Formula  Space group  Functional  Reflectance at 450 nm [%]  Reflectance at 550 nm [%]  Reflectance at 633 nm [%]  Reflectance at 650 nm [%]
tetragonal DyAu₂Si₂  I4/mmm  DFT-r2SCAN  50  50  47  47
tetragonal WMnPd₆  P4/mmm  DFT-r2SCAN  63  64  64  64
tetragonal MgCoRh₂  P4/mmm  DFT-r2SCAN  64  63  63  64
ZrPt3Zn2  P-3m1  DFT-r2SCAN  44  50  58  59
tetragonal Sc₅NiCu₄  P4/mmm  DFT-r2SCAN  30  34  44  47
tetragonal SrRuAsF  P4/nmm  DFT-r2SCAN  32  47  42  40
monoclinic La₄Pd₂Ga₅  P2/m  DFT-r2SCAN  49  57  61  61
orthorhombic PdF₄  Cmce  r2SCAN+rVV10  17  19  16  15
YPdSn  P-62m  DFT-r2SCAN  44  42  43  43
Sr3Pd3Cu2  Cmcm  DFT-r2SCAN  42  46  48  49
ScInSn  Cmcm  DFT-r2SCAN  57  58  60  60
tetragonal Zr₃Ru₄Ga  P4/mmm  DFT-r2SCAN  51  51  51  51
HfZr2Cu4Si4  Immm  DFT-r2SCAN  53  51  49  48
tetragonal NbPd₁₂In₃  P4/mmm  DFT-r2SCAN  58  66  67  67
tetragonal Sm₉Ga₄  I4/m  DFT-r2SCAN  53  54  56  56
trigonal Mg₆Pd₂Zn  P3̄m1  DFT-r2SCAN  72  74  73  72